First-principles data

| formula | symmetry | case | functional | substitution energy [eV] |
|---|---|---|---|---|
| B3Si | Imma | O substituting for B (site 2 of 4), 1 in 48 | r²SCAN | 1.42 |